1. orthorhombic MnAl2AsO8 (space group Cmmm): HSE06 hybrid DFT computed minimum vertical gap between the valence and conduction bands 0.30 eV
2. triclinic Li3B7O12 (space group P-1): HSE06 hybrid DFT computed minimum vertical gap between the valence and conduction bands 7.50 eV, bandgap calculated with spin–orbit coupling (SOC) 7.46 eV